First-principles data

At the LAK on r2SCAN geometries level, a Ga atom (bonded to 4 O; to 5 O without the defect; 3.27 Å from the defect) at two interstitial H from a split H2 (charge 0; as one H on metal and a hydroxyl; the metals nearest to either H are Zn at 1.7 Å, Zn at 1.8 Å, Ga at 2.3 Å, Zn at 2.5 Å and In at 2.7 Å) in amorphous mixed oxide of indium, gallium and zinc in the atomic proportions 1:3:6 (remark: such values missed their lab check; a learned potential made the glass) shows a C_Q (e²qQ/h) of ⁷¹Ga of 30.6 MHz. At the HSE06 on r2SCAN geometries level, a Ga atom (bonded to 4 O at 1.82 to 1.85 Å) in amorphous mixed oxide of indium, gallium and zinc in the atomic proportions 1:2:1 (melt-quench model no. 7, without defects) (remark: such values missed their lab check; a learned potential made the glass) shows a C_Q (e²qQ/h) of ⁷¹Ga of -12.3 MHz. At the HSE06 on r2SCAN geometries level, a Ga atom (bonded to 5 O at 1.83 to 2.22 Å) (the higher in coupling of 2 such) in amorphous mixed oxide of indium, gallium and zinc in the atomic proportions 3:2:1 (melt-quench model no. 4, without defects) (remark: such values missed their lab check; a learned potential made the glass) shows a C_Q (e²qQ/h) of ⁷¹Ga of 24.5 MHz. At the HSE06 on r2SCAN geometries level, a Ga atom (bonded to 4 O at 1.82 to 1.90 Å) in gallium zinc oxide (amorphous, 2 Ga per 1 Zn) (melt-quench model no. 8, without defects) (remark: such values missed their lab check; a learned potential made the glass) shows a C_Q (e²qQ/h) of ⁷¹Ga of 15.2 MHz. According to LAK on r2SCAN geometries, a Ga atom (bonded to 5 O; 2.87 Å from the defect) at interstitial H (charge -1; as H on metal; nearest metals Ga at 1.7 Å, Ga at 1.8 Å, Ga at 2.6 Å, Ga at 2.9 Å and Ga at 3.2 Å) in a-Ga2O3 (remark: such values missed their lab check; a learned potential made the glass; usually not the lowest form at this charge) has a C_Q (e²qQ/h) of ⁷¹Ga of 7.7 MHz. According to LAK on r2SCAN geometries, a Ga atom (bonded to 4 O; 3.79 Å from the defect) at an O vacancy holding one H (charge -1; as H on metal; the missing O was bonded to 2 Ga and 1 Zn; nearest metals Zn at 1.7 Å, Ga at 1.9 Å, Zn at 2.5 Å, Zn at 3.0 Å and Ga at 3.1 Å) in gallium zinc oxide (amorphous, 1 Ga per 1 Zn) (remark: such values missed their lab check; a learned potential made the glass; metals trap two of the electrons; includes a lasting rearrangement of the glass; the sign means little, as η is near 1) has a C_Q (e²qQ/h) of ⁷¹Ga of 18.2 MHz. According to r2SCAN meta-GGA, a Ga atom (bonded to 4 O at 1.84 to 1.92 Å) in gallium zinc oxide (amorphous, 1 Ga per 2 Zn) (melt-quench model no. 7, without defects) (remark: such values missed their lab check; a learned potential made the glass) has a C_Q (e²qQ/h) of ⁷¹Ga of 14.4 MHz and an asymmetry parameter η of the electric field gradient tensor of 0.60. According to LAK on r2SCAN geometries, a Ga atom (bonded to 4 O; 3.76 Å from the defect) at interstitial H (charge -1; as a hydroxyl; nearest metals Zn at 2.4 Å, Zn at 2.5 Å, Zn at 2.5 Å, Ga at 2.5 Å and Zn at 2.9 Å) in amorphous mixed oxide of indium, gallium and zinc in the atomic proportions 1:1:2 (remark: such values missed their lab check; a learned potential made the glass; it may ionize in a larger cell; metals trap two of the electrons, and in HSE06 such forms are almost never as stable as charge +1) has a C_Q (e²qQ/h) of ⁷¹Ga of -10.2 MHz. At the HSE06 on r2SCAN geometries level, a Ga atom (with a share of the trapped electrons; neighbours O at 1.88, 1.96, 2.00 and 2.22 Å; nearest metal In at 2.86 Å; 1.57 Å from the defect) at an O vacancy with one H 2.1 Å away (charge -1; as H on metal; the missing O was bonded to 2 In and 1 Ga; the metals nearest to the vacant site are Ga at 1.6 Å, In at 2.0 Å, In at 2.2 Å, In at 3.7 Å and Ga at 3.7 Å) in amorphous In-Ga oxide (In:Ga = 1:1) (remark: such values missed their lab check; a learned potential made the glass; it may ionize in a larger cell; metals trap two of the electrons, and in HSE06 such forms are almost never as stable as charge +1) shows a C_Q (e²qQ/h) of ⁷¹Ga of -20.0 MHz and an asymmetry parameter η of the electric field gradient tensor of 0.71. According to r2SCAN meta-GGA, a Ga atom (with a share of the trapped electrons; neighbours O at 1.89, 1.93 and 1.96 Å; H at 2.13 Å; nearest metal Ga at 2.51 Å; 1.59 Å from the defect) at an O vacancy holding one H (charge -1; as H on metal; the missing O was bonded to 3 Ga; nearest metals Ga at 1.6 Å, Ga at 2.1 Å, Ga at 2.2 Å, Zn at 3.2 Å and Ga at 3.6 Å) in gallium zinc oxide (amorphous, 5 Ga per 1 Zn) (remark: such values missed their lab check; a learned potential made the glass; metals trap two of the electrons) has a C_Q (e²qQ/h) of ⁷¹Ga of -20.6 MHz and an asymmetry parameter η of the electric field gradient tensor of 0.71. At the r2SCAN meta-GGA level, a Ga atom (bonded to 4 O and 1 H; to 5 O without the defect; 1.89 Å from the defect) at an O vacancy with one H 3.2 Å away (charge -1; as H on metal; the missing O was bonded to 3 Ga; the metals nearest to the vacant site are Ga at 1.6 Å, In at 1.8 Å, Ga at 2.1 Å, Ga at 3.1 Å and Ga at 3.4 Å) in indium gallium oxide (amorphous, 1 In per 5 Ga) (remark: such values missed their lab check; a learned potential made the glass; metals trap two of the electrons, and in HSE06 such forms are almost never as stable as charge +1) shows a C_Q (e²qQ/h) of ⁷¹Ga of -27.1 MHz and an asymmetry parameter η of the electric field gradient tensor of 0.77. According to r2SCAN meta-GGA, a Ga atom (bonded to 4 O; to 5 O without the defect; 3.92 Å from the defect) at an O vacancy (charge 0; the missing O was bonded to 2 In and 1 Ga; nearest metals Ga at 1.4 Å, In at 2.1 Å, In at 2.5 Å, Ga at 2.9 Å and Ga at 3.3 Å) in amorphous In-Ga oxide (In:Ga = 1:2) (remark: such values missed their lab check; a learned potential made the glass; the sign means little, as η is near 1) has a C_Q (e²qQ/h) of ⁷¹Ga of -23.0 MHz and an asymmetry parameter η of the electric field gradient tensor of 0.94. At the r2SCAN meta-GGA level, a Ga atom (bonded to 5 O; 3.89 Å from the defect) at an O vacancy with one H 5.5 Å away (charge +1; as H on metal; the missing O was bonded to 1 In and 2 Ga; the metals nearest to the vacant site are Ga at 1.8 Å, Ga at 2.1 Å, In at 2.3 Å, Ga at 2.8 Å and Ga at 3.3 Å) in amorphous In-Ga-Zn oxide (In:Ga:Zn = 2:3:1) (remark: such values missed their lab check; a learned potential made the glass) shows a C_Q (e²qQ/h) of ⁷¹Ga of 20.2 MHz and an asymmetry parameter η of the electric field gradient tensor of 0.84. According to r2SCAN meta-GGA, a Ga atom (bonded to 5 O; 3.83 Å from the defect) (the higher in coupling of 2 such) at interstitial H (charge -1; as H on metal; nearest metals Ga at 1.8 Å, In at 1.9 Å, Ga at 2.5 Å, Ga at 2.9 Å and Ga at 3.1 Å) in amorphous In-Ga oxide (In:Ga = 2:1) (remark: such values missed their lab check; a learned potential made the glass; usually not the lowest form at this charge) has a C_Q (e²qQ/h) of ⁷¹Ga of 20.3 MHz and an asymmetry parameter η of the electric field gradient tensor of 0.18. According to LAK on r2SCAN geometries, a Ga atom (bonded to 4 O; 2.81 Å from the defect) at an O vacancy with one H 4.1 Å away (charge -1; as H on metal; the missing O was bonded to 2 Ga and 1 Zn; the metals nearest to the vacant site are In at 2.0 Å, In at 2.1 Å, In at 2.4 Å, Ga at 2.8 Å and Ga at 3.5 Å) in a-InGaZnO4 (remark: such values missed their lab check; a learned potential made the glass; it may ionize in a larger cell; metals trap two of the electrons, and in HSE06 such forms are almost never as stable as charge +1) has a C_Q (e²qQ/h) of ⁷¹Ga of 23.6 MHz. According to HSE06 on r2SCAN geometries, a Ga atom (bonded to 4 O; to 5 O without the defect; 3.84 Å from the defect) at an O vacancy (charge +2; the missing O was bonded to 3 In and 1 Zn; nearest metals In at 2.1 Å, In at 2.4 Å, In at 2.7 Å, Zn at 2.8 Å and Zn at 3.4 Å) in amorphous In-Ga-Zn oxide (In:Ga:Zn = 2:1:3) (remark: such values missed their lab check; a learned potential made the glass; includes a lasting rearrangement of the glass) has a C_Q (e²qQ/h) of ⁷¹Ga of 24.4 MHz. According to r2SCAN meta-GGA, a Ga atom (bonded to 4 O at 1.82 to 1.87 Å) in amorphous mixed oxide of indium, gallium and zinc in the atomic proportions 1:4:1 (melt-quench model no. 7, without defects) (remark: such values missed their lab check; a learned potential made the glass) has a C_Q (e²qQ/h) of ⁷¹Ga of -4.3 MHz and an asymmetry parameter η of the electric field gradient tensor of 0.41. At the LAK on r2SCAN geometries level, a Ga atom (bonded to 5 O; to 4 O without the defect; 3.76 Å from the defect) at an O vacancy with one H 2.9 Å away (charge -1; as H on metal; the missing O was bonded to 2 In, 1 Ga and 1 Zn; the metals nearest to the vacant site are Ga at 1.6 Å, In at 1.9 Å, Zn at 2.3 Å, In at 2.3 Å and Zn at 3.0 Å) in amorphous mixed oxide of indium, gallium and zinc in the atomic proportions 2:1:1 (remark: such values missed their lab check; a learned potential made the glass; it may ionize in a larger cell; metals trap two of the electrons, and in HSE06 such forms are almost never as stable as charge +1) shows a C_Q (e²qQ/h) of ⁷¹Ga of 12.2 MHz.